DFT results

r²SCAN gives Ba2NiGe2P5 in C2/m an average volume per atom of 23.6 Å3/atom.

r²SCAN predicts that FeRh2Al3 in P-3m1 has a net magnetization of 0.00 μB/atom.

r²SCAN+rVV10 gives a (21-30)-oriented surface of LiCuTe in P63mc a surface energy per unit area of 0.63 J/m2.

r²SCAN+U predicts that Ni2IrO5 in C2/c has a crystal density of 8.26 g/cm3, a signed distance to the hull of all other phases (positive above) of 47 meV per atom and a D(EF) of 0.34 per eV per atom.

r²SCAN+U predicts that CoGaO3 in R-3 (no spin) has an average volume per atom of 9.1 Å3/atom.

HSE06 fit to orders gives Sr2ReO4 in I4/mmm (transition: Néel) a molecular-field Néel point (HSE06 fit to ordered spin states) of 1576 K, a Curie–Weiss temperature ΘCW from a spin-model fit to HSE06 energies of magnetic orders of -1863 K, a width of the magnon spectrum from mapping HSE06 energies of magnetic orders onto a spin model of 285 meV and a spin-wave velocity (HSE06, total-energy mapping) of 111.0 km s⁻¹.

r²SCAN+rVV10 gives a (101)-oriented surface of Cs9MgAs8Cl7 in P-42m (remark: perhaps lowered by a distortion) a surface energy per unit area of 0.23 J/m2.

r²SCAN+U gives Cs2NiCoO4 in P-1 a rigidity modulus of 21 GPa and a Young modulus of 57 GPa.